Compound; Symmetry; System; Method; Remark; Result
Li₉NS₃; Pm-3m; neutral lithium vacancy (V(Li)) (8-fold site), supercell size: 52 atoms, reference: pure elements; MACE-MPA-0 (machine-learned potential); -; defect formation energy -0.08 eV
CdGe₂O₅; P-1; gold replacing cadmium (Au(Cd)), 1 of 4 replaced; HSE06 hybrid DFT; doubtful: it includes the strain energy of another functional's geometry; ΔE_sub 4.00 eV
TaMnIrRh; I-4m2; neutral Ir-on-Mn antisite, 32-atom cell; HISS; -; "density of states N(E) averaged over approximately E_F ± 0.4 eV 0.344 states/eV per atom; spin polarization P close to the Fermi level -2.30 %; M_tot per cell 4.984 μ_B; largest local magnetic moment (spin contribution) 4.311 μ_B"
Ru2NiCuAl2; P4mm; neutral Ru vacancy (next to 8 Al, 1 Ni and 5 Ru), 24-atom cell, from the pure elements; DFT (PBEsol); -; defect formation energy 1.24 eV
Ga3Al5N4P4; Pm; -; HISS; -; "calculated largest spacing between adjacent energy levels near the Fermi level 1.055 eV; calculated HOMO-LUMO gap 1.055 eV"
5H-CaAlSi; P-6m2; -; r2SCAN meta-GGA; -; "lattice parameter along the a axis 4.189 Å; c lattice constant 21.94 Å"
SnFeLa₂O₆(11-20) slab; R-3; t_film = 8.7 Å; r²SCAN+rVV10; "not the ground state; doubtful: the cell's symmetry or starting geometry may have kept it from a lower structure"; work function 4.65 eV
SnTiS₃Se; -; neutral selenium vacancy (V(Se)) (next to 2 Sn and 1 Ti) in a sheet, 36 atoms/cell; HSE06 hybrid DFT; -; "calculated largest spacing between adjacent energy levels near the Fermi level 1.071 eV; calculated HOMO-LUMO gap 1.071 eV; M_tot per cell 2 μ_B; largest local magnetic moment (spin contribution) 0.630 μ_B"